Simulation summary

SnPbSi₂O₈ [Pmmm] was studied in MACE-MPA-0 (machine-learned potential), where its lowest optical phonon at the zone centre (negative if imaginary) equals -307.0 cm⁻¹.
Within HSE06@PBE, CdAgPO₄ [Cmcm] (-0.5% equibiaxial strain in (001)) is found to have a calculated smallest direct gap of 3.624 eV.
SnReS₂Se₂ [P3m1] was studied in MACE-MPA-0 (machine-learned potential) (remark: doubtful: it includes the strain energy of another functional's geometry), where its energy of formation equals -0.14 eV per atom.
ordered InCl₀.₅I₀.₅ [Amm2] was studied in r2SCAN+rVV10, where its hole mass (harmonic mean over directions) equals 0.305 m_e.
chalcopyrite CuAlSe₂ (+3% biaxial strain in (001), no Poisson relaxation) was studied in HSE06, where its calculated band gap equals 1.97 eV. As measured, unstrained CuAlSe2 (I-42d) has a band gap of 2.7 eV.
Within PET-MAD-S 1.6 (machine-learned potential), ZnLa4HgSe8 [I-4] is found to have an elastic constant C44 of 14.41 GPa.
A freestanding sheet of Sb₂Se₂Te (strained +3% along both in-plane axes) was studied in PBE (remark: doubtful), where its ionization potential equals 5.19 eV.
Within PBEsol, double perovskite MgLa₂TiO₆ ([010], [100] shear strain component = +1.5%) is found to have a mean distance to the nearest neighbour of 2.051 Å, a shortest distance from Mg to its first shell of neighbours of 2.046 Å and a longest distance from Mg to its first shell of neighbours of 2.085 Å.